Calculated properties

[PBEsol ΔSCF on r2SCAN geometries] alpha-Al2O3 [R-3c], Ca on Al's site next to Ga on Al's site, charge -1, atom: Ca with 6 O at 2.08 to 2.29 Å, part of the defect (remark: such values missed their lab check, which had only other elements): Ca 2p binding energy minus that of calcium substituting for aluminum in charge state -1 = 0.02 eV